## YPd3Au4 in I4/mmm
r2SCAN meta-GGA results
ε′(633 nm): 0.51
imaginary dielectric function ε2(633 nm): 18

## Ti2Ag3 in P4/nmm
r2SCAN meta-GGA results
remark: metallic, and in good metals electrons carry most of the heat
B/G: 2.75
longitudinal elastic wave velocity (vl): 4.72 km s⁻¹
S-wave velocity VS: 2.34 km s⁻¹
vm: 2.62 km s⁻¹
θD: 304 K
minimum lattice thermal conductivity: 0.79 W/m-K

## Ca2Au2Zn3 in C2/m
r2SCAN meta-GGA results
calculated VBM–CBM gap: 0.00 eV

## K2Co(SeO3)2 in C2/m
r²SCAN+U results
number of electrons in occupied 2p states per O atom: 5.0
band center ε_2p − E_VBM of occupied O states: -2.78 eV